formula & space group & method & specific surface energy [J/m2] \\
\hline
(10-2)-oriented monoclinic Zn3Al2Te6 surface & No. 5 & r²SCAN+rVV10 & 0.50 \\